Within r²SCAN, MgC2 (001) in I4/mmm, No. 139 (11.2 Å film) is found to have a ⟨dNN⟩ of 1.566 Å, a film thickness measured between the outermost atomic centers of 9.713 Å and a minimum interatomic distance of 1.252 Å.
Within GGA-PBEsol, the (11-20) surface of Pb5S4Se in R-3m (6.3 Å film) is found to have a ⟨dNN⟩ of 2.746 Å, a film thickness measured between the outermost atomic centers of 4.167 Å and a minimum interatomic distance of 2.630 Å.
The (010) surface of Mg3ZnIn2 in P-62m (9.9 Å film) was studied in GGA-PBE, where its ⟨dNN⟩ equals 2.980 Å, its film thickness measured between the outermost atomic centers equals 8.165 Å and its minimum interatomic distance equals 2.912 Å.
The (100) surface of Mg2SnSiN4 in I-4 (11.8 Å film) was studied in GGA-PBEsol, where its ⟨dNN⟩ equals 1.869 Å, its film thickness measured between the outermost atomic centers equals 10.86 Å and its minimum interatomic distance equals 1.729 Å.